compound	case	theory	remark	result
product complex of the gas-phase protolysis Ni(CH2CHCH2)Cp + CH3OH → Ni(CH3O)Cp + CH3CHCH2	spin singlet	ωB97X-D3(BJ)	-	scissile Ni–C bond distance 2.03 Å; Ni–C Mayer BO (bond cleaved in the reaction) 1.18; scissile H–O bond distance 2.46 Å; H–O Mayer BO (bond cleaved in the reaction) 0.00; r_Ni–O (bond formed during the reaction) 1.82 Å; Mayer bond order of the Ni–O bond formed in the reaction 0.80
amorphous SiO2 with a methylated surface, used as a model of SiOCH, having 2.8 Si-CH3 and 1.4 OH per square nanometer	reaction O-H* + Ru(C6H6)(chd) → O-Ru(C6H6)(chd·H)* (Ru(C6H6)(chd) = (benzene)(1,3-cyclohexadiene)ruthenium), 1.45 nm² supercell	HSE06-D3(BJ)//r2SCAN+rVV10	r2SCAN+rVV10 missed its lab check on barriers; a lower path may exist; one patch of a glass that a learned potential made; the slab may have a lower form	barrier height measured from the adsorbed state 1.10 eV; transition-state energy relative to the separated reactants 0.20 eV